At the DD-r2SCAN level, a native Zr interstitial in monoclinic ZrO2 in P21/c, #14 (N↑ − N↓ equivalent to 0 μB at q = +4 and 1 μB at q = +3) (remark: an unsure charge correction; such values missed their lab check) shows a vertical luminescence energy for conduction-band electron capture, initial defect charge +4 of 1.84 eV and a vertical photoionization energy for electron emission from charge state +3 of 3.59 eV.

At the HSE level, a defect pair of Hf substituting for Si and Sn substituting for Si in α-quartz SiO2 (charge -1, spin 1/2, about C1 symmetry, nucleus: Si with 4 O at 1.59 to 1.64 Å, 3.03 Å from the atom with the most spin) (remark: a lower, rearranged state exists; the isotropic part lacks core polarization) shows a ²⁹Si isotropic hyperfine coupling constant of 7.61 MHz and a silicon-29 dipolar hyperfine coupling constant (A∥ − A_iso)/2 of -0.51 MHz.